Simulation summary

[CCSD(T)//ωB97X-D3(BJ)] CN⁺ + CN⁻ channel in electron-impact dissociation of gas-phase C₂N₂, parent molecule: cyanogen (remark: not checked against measurements): thermochemical threshold E_th(0 K) = 15.98 eV
[LAK on r2SCAN geometries] amorphous In2O3, H atom (neighbours In at 1.80 Å (which has 4 O), In at 2.25 Å (5 O); nearest O at 2.59 and 2.62 Å) at an O vacancy holding two H (charge +2; as one H on metal and a hydroxyl; the missing O was bonded to 4 In; nearest metals In at 2.0 Å, In at 2.3 Å, In at 2.4 Å, In at 3.0 Å and In at 3.7 Å) (remark: such values missed their lab check, which had only other elements; a learned potential made the glass): C_Q (e²qQ/h) of ²H = 0.044 MHz, asymmetry parameter η of the electric field gradient tensor = 0.29